Compound & Symmetry & Functional & Result \\
\hline
Pd$_{3}$Rb$_{2}$S$_{4}$ & No. 69 & r²SCAN & root-mean-square displacement of sulfur atoms along a at 298 K 0.143 Å; S rms displacement from equilibrium along b, ⟨u_b²⟩^(1/2), at 298 K 0.128 Å; S c-axis RMS displacement at 298 K 0.152 Å \\
SmTe$_{2}$Tl & No. 166 & r²SCAN+rVV10 & Tl c-axis RMS displacement at 298 K 0.145 Å; rms thermal displacement of Tl atoms normal to the c axis at 298 K 0.152 Å; Sm c-axis RMS displacement at 298 K 0.113 Å; rms thermal displacement of Sm atoms normal to the c axis at 298 K 0.094 Å; Te c-axis RMS displacement at 298 K 0.106 Å; rms thermal displacement of Te atoms normal to the c axis at 298 K 0.101 Å \\
RbNa7Co2O6 & C2/m & r²SCAN+U & root-mean-square displacement of rubidium atoms along a at 298 K 0.174 Å; Rb rms displacement from equilibrium along b, ⟨u_b²⟩^(1/2), at 298 K 0.179 Å; Rb c-axis RMS displacement at 298 K 0.176 Å; root-mean-square displacement of sodium atoms along a at 298 K 0.127 Å; Na rms displacement from equilibrium along b, ⟨u_b²⟩^(1/2), at 298 K 0.120 Å; Na c-axis RMS displacement at 298 K 0.123 Å \\
BaCaMgPSb & No. 36 & r²SCAN+rVV10 & root-mean-square displacement of phosphorus atoms along a at 298 K 0.087 Å; P rms displacement from equilibrium along b, ⟨u_b²⟩^(1/2), at 298 K 0.103 Å; P c-axis RMS displacement at 298 K 0.122 Å \\
Al$_{2}$S$_{5}$Zn$_{2}$ & No. 4 & r²SCAN & root-mean-square displacement of sulfur atoms along a at 298 K 0.097 Å; S rms displacement from equilibrium along b, ⟨u_b²⟩^(1/2), at 298 K 0.095 Å; S c-axis RMS displacement at 298 K 0.097 Å \\
CaFeO$_{7}$P$_{2}$ & No. 2 & r²SCAN+U & root-mean-square displacement of calcium atoms along a at 298 K 0.090 Å; Ca rms displacement from equilibrium along b, ⟨u_b²⟩^(1/2), at 298 K 0.115 Å; Ca c-axis RMS displacement at 298 K 0.141 Å; root-mean-square displacement of iron atoms along a at 298 K 0.084 Å; Fe rms displacement from equilibrium along b, ⟨u_b²⟩^(1/2), at 298 K 0.083 Å; Fe c-axis RMS displacement at 298 K 0.083 Å \\
GeSiTi & No. 63 & r²SCAN & root-mean-square displacement of silicon atoms along a at 298 K 0.069 Å; Si rms displacement from equilibrium along b, ⟨u_b²⟩^(1/2), at 298 K 0.070 Å; Si c-axis RMS displacement at 298 K 0.069 Å \\
YMnF$_{5}$ (yttrium manganese fluoride) & No. 15 & r²SCAN+U & root-mean-square displacement of fluorine atoms along a at 298 K 0.147 Å; F rms displacement from equilibrium along b, ⟨u_b²⟩^(1/2), at 298 K 0.143 Å; F c-axis RMS displacement at 298 K 0.151 Å \\
YCuSe2 & P3m1 & r²SCAN & Y c-axis RMS displacement at 298 K 0.102 Å; rms thermal displacement of Y atoms normal to the c axis at 298 K 0.087 Å; Cu c-axis RMS displacement at 298 K 0.109 Å; rms thermal displacement of Cu atoms normal to the c axis at 298 K 0.128 Å; Se c-axis RMS displacement at 298 K 0.088 Å; rms thermal displacement of Se atoms normal to the c axis at 298 K 0.092 Å \\
BaHfO$_{8}$P$_{2}$ & No. 147 & r²SCAN & O c-axis RMS displacement at 298 K 0.120 Å; rms thermal displacement of O atoms normal to the c axis at 298 K 0.109 Å \\
EuRbS$_{4}$Si & No. 19 & r²SCAN+rVV10 & root-mean-square displacement of silicon atoms along a at 298 K 0.103 Å; Si rms displacement from equilibrium along b, ⟨u_b²⟩^(1/2), at 298 K 0.104 Å; Si c-axis RMS displacement at 298 K 0.110 Å; root-mean-square displacement of sulfur atoms along a at 298 K 0.119 Å; S rms displacement from equilibrium along b, ⟨u_b²⟩^(1/2), at 298 K 0.121 Å; S c-axis RMS displacement at 298 K 0.121 Å \\
FeMgO$_{6}$Sn$_{2}$ & No. 1 & r²SCAN+U & root-mean-square displacement of magnesium atoms along a at 298 K 0.073 Å; Mg rms displacement from equilibrium along b, ⟨u_b²⟩^(1/2), at 298 K 0.075 Å; Mg c-axis RMS displacement at 298 K 0.075 Å; root-mean-square displacement of iron atoms along a at 298 K 0.071 Å; Fe rms displacement from equilibrium along b, ⟨u_b²⟩^(1/2), at 298 K 0.073 Å; Fe c-axis RMS displacement at 298 K 0.075 Å \\
Ba2Sc2(B2O5)(BO3)2 & C2/c & r²SCAN & root-mean-square displacement of boron atoms along a at 298 K 0.078 Å; B rms displacement from equilibrium along b, ⟨u_b²⟩^(1/2), at 298 K 0.081 Å; B c-axis RMS displacement at 298 K 0.085 Å; root-mean-square displacement of oxygen atoms along a at 298 K 0.102 Å; O rms displacement from equilibrium along b, ⟨u_b²⟩^(1/2), at 298 K 0.098 Å; O c-axis RMS displacement at 298 K 0.116 Å \\
AgCr$_{2}$O$_{8}$Y & No. 82 & r²SCAN & Ag c-axis RMS displacement at 298 K 0.098 Å; rms thermal displacement of Ag atoms normal to the c axis at 298 K 0.109 Å; Y c-axis RMS displacement at 298 K 0.077 Å; rms thermal displacement of Y atoms normal to the c axis at 298 K 0.077 Å; Cr c-axis RMS displacement at 298 K 0.081 Å; rms thermal displacement of Cr atoms normal to the c axis at 298 K 0.072 Å \\
iron(III) selenite & No. 176 & r²SCAN+U & Fe c-axis RMS displacement at 298 K 0.080 Å; rms thermal displacement of Fe atoms normal to the c axis at 298 K 0.139 Å; Se c-axis RMS displacement at 298 K 0.091 Å; rms thermal displacement of Se atoms normal to the c axis at 298 K 0.127 Å; O c-axis RMS displacement at 298 K 0.111 Å; rms thermal displacement of O atoms normal to the c axis at 298 K 0.149 Å \\
Ba$_{3}$MoO$_{9}$Ti$_{2}$ & No. 12 & r²SCAN+U & root-mean-square displacement of barium atoms along a at 298 K 0.070 Å; Ba rms displacement from equilibrium along b, ⟨u_b²⟩^(1/2), at 298 K 0.071 Å; Ba c-axis RMS displacement at 298 K 0.071 Å; root-mean-square displacement of titanium atoms along a at 298 K 0.068 Å; Ti rms displacement from equilibrium along b, ⟨u_b²⟩^(1/2), at 298 K 0.073 Å; Ti c-axis RMS displacement at 298 K 0.068 Å \\
CoCrMnO$_{4}$ & No. 91 & r²SCAN+U & O c-axis RMS displacement at 298 K 0.072 Å; rms thermal displacement of O atoms normal to the c axis at 298 K 0.070 Å \\
CrCuS$_{3}$Sr & No. 11 & r²SCAN & root-mean-square displacement of strontium atoms along a at 298 K 0.103 Å; Sr rms displacement from equilibrium along b, ⟨u_b²⟩^(1/2), at 298 K 0.079 Å; Sr c-axis RMS displacement at 298 K 0.100 Å; root-mean-square displacement of copper atoms along a at 298 K 0.127 Å; Cu rms displacement from equilibrium along b, ⟨u_b²⟩^(1/2), at 298 K 0.105 Å; Cu c-axis RMS displacement at 298 K 0.099 Å \\
BiSbSe$_{3}$ & No. 62 & r²SCAN+rVV10 & root-mean-square displacement of bismuth atoms along a at 298 K 0.125 Å; Bi rms displacement from equilibrium along b, ⟨u_b²⟩^(1/2), at 298 K 0.112 Å; Bi c-axis RMS displacement at 298 K 0.150 Å; root-mean-square displacement of antimony atoms along a at 298 K 0.137 Å; Sb rms displacement from equilibrium along b, ⟨u_b²⟩^(1/2), at 298 K 0.120 Å; Sb c-axis RMS displacement at 298 K 0.140 Å \\
strontium monofluorophosphate & No. 14 & r²SCAN & root-mean-square displacement of oxygen atoms along a at 298 K 0.108 Å; O rms displacement from equilibrium along b, ⟨u_b²⟩^(1/2), at 298 K 0.106 Å; O c-axis RMS displacement at 298 K 0.110 Å; root-mean-square displacement of fluorine atoms along a at 298 K 0.122 Å; F rms displacement from equilibrium along b, ⟨u_b²⟩^(1/2), at 298 K 0.131 Å; F c-axis RMS displacement at 298 K 0.122 Å \\
orthorhombic O$_{3}$TmV & - & r²SCAN+U & root-mean-square displacement of oxygen atoms along a at 298 K 0.070 Å; O rms displacement from equilibrium along b, ⟨u_b²⟩^(1/2), at 298 K 0.077 Å; O c-axis RMS displacement at 298 K 0.074 Å \\
B$_{2}$Na$_{2}$O$_{7}$Y$_{2}$ & No. 14 & r²SCAN & root-mean-square displacement of boron atoms along a at 298 K 0.073 Å; B rms displacement from equilibrium along b, ⟨u_b²⟩^(1/2), at 298 K 0.077 Å; B c-axis RMS displacement at 298 K 0.076 Å; root-mean-square displacement of oxygen atoms along a at 298 K 0.083 Å; O rms displacement from equilibrium along b, ⟨u_b²⟩^(1/2), at 298 K 0.096 Å; O c-axis RMS displacement at 298 K 0.090 Å \\
Ge$_{2}$MnNa$_{2}$Se$_{6}$ & No. 140 & r²SCAN+rVV10 & Se c-axis RMS displacement at 298 K 0.126 Å; rms thermal displacement of Se atoms normal to the c axis at 298 K 0.147 Å \\
Ag$_{2}$F$_{8}$Ni$_{3}$ & No. 12 & r²SCAN+U & root-mean-square displacement of silver atoms along a at 298 K 0.112 Å; Ag rms displacement from equilibrium along b, ⟨u_b²⟩^(1/2), at 298 K 0.140 Å; Ag c-axis RMS displacement at 298 K 0.134 Å; root-mean-square displacement of nickel atoms along a at 298 K 0.109 Å; Ni rms displacement from equilibrium along b, ⟨u_b²⟩^(1/2), at 298 K 0.095 Å; Ni c-axis RMS displacement at 298 K 0.093 Å \\
Co$_{2}$Si$_{2}$Y & No. 139 & r²SCAN & Y c-axis RMS displacement at 298 K 0.070 Å; rms thermal displacement of Y atoms normal to the c axis at 298 K 0.062 Å; Co c-axis RMS displacement at 298 K 0.064 Å; rms thermal displacement of Co atoms normal to the c axis at 298 K 0.057 Å; Si c-axis RMS displacement at 298 K 0.066 Å; rms thermal displacement of Si atoms normal to the c axis at 298 K 0.062 Å \\
O$_{6}$TeW & No. 148 & r²SCAN & W c-axis RMS displacement at 298 K 0.049 Å; rms thermal displacement of W atoms normal to the c axis at 298 K 0.051 Å; Te c-axis RMS displacement at 298 K 0.049 Å; rms thermal displacement of Te atoms normal to the c axis at 298 K 0.050 Å; O c-axis RMS displacement at 298 K 0.077 Å; rms thermal displacement of O atoms normal to the c axis at 298 K 0.075 Å \\
Na2Tm2B2TeO10 & P21/c & r²SCAN & root-mean-square displacement of boron atoms along a at 298 K 0.068 Å; B rms displacement from equilibrium along b, ⟨u_b²⟩^(1/2), at 298 K 0.078 Å; B c-axis RMS displacement at 298 K 0.078 Å; root-mean-square displacement of tellurium atoms along a at 298 K 0.065 Å; Te rms displacement from equilibrium along b, ⟨u_b²⟩^(1/2), at 298 K 0.056 Å; Te c-axis RMS displacement at 298 K 0.055 Å \\
CuLaSe$_{2}$ & No. 14 & r²SCAN & root-mean-square displacement of lanthanum atoms along a at 298 K 0.095 Å; La rms displacement from equilibrium along b, ⟨u_b²⟩^(1/2), at 298 K 0.083 Å; La c-axis RMS displacement at 298 K 0.092 Å; root-mean-square displacement of copper atoms along a at 298 K 0.119 Å; Cu rms displacement from equilibrium along b, ⟨u_b²⟩^(1/2), at 298 K 0.142 Å; Cu c-axis RMS displacement at 298 K 0.131 Å \\
Na2AlSi3O8(OH) & P-1 & r²SCAN & root-mean-square displacement of oxygen atoms along a at 298 K 0.107 Å; O rms displacement from equilibrium along b, ⟨u_b²⟩^(1/2), at 298 K 0.107 Å; O c-axis RMS displacement at 298 K 0.104 Å \\
Cu$_{9}$Mg$_{2}$Y & No. 194 & r²SCAN & Y c-axis RMS displacement at 298 K 0.104 Å; rms thermal displacement of Y atoms normal to the c axis at 298 K 0.085 Å; Mg c-axis RMS displacement at 298 K 0.097 Å; rms thermal displacement of Mg atoms normal to the c axis at 298 K 0.097 Å; Cu c-axis RMS displacement at 298 K 0.081 Å; rms thermal displacement of Cu atoms normal to the c axis at 298 K 0.090 Å \\
CaS$_{4}$Sc$_{2}$ & No. 62 & r²SCAN & root-mean-square displacement of calcium atoms along a at 298 K 0.119 Å; Ca rms displacement from equilibrium along b, ⟨u_b²⟩^(1/2), at 298 K 0.089 Å; Ca c-axis RMS displacement at 298 K 0.101 Å; root-mean-square displacement of scandium atoms along a at 298 K 0.090 Å; Sc rms displacement from equilibrium along b, ⟨u_b²⟩^(1/2), at 298 K 0.081 Å; Sc c-axis RMS displacement at 298 K 0.083 Å \\
calcium niobium gallium silicate & No. 150 & r²SCAN & Ca c-axis RMS displacement at 298 K 0.098 Å; rms thermal displacement of Ca atoms normal to the c axis at 298 K 0.135 Å; Ga c-axis RMS displacement at 298 K 0.077 Å; rms thermal displacement of Ga atoms normal to the c axis at 298 K 0.082 Å; Nb c-axis RMS displacement at 298 K 0.067 Å; rms thermal displacement of Nb atoms normal to the c axis at 298 K 0.077 Å \\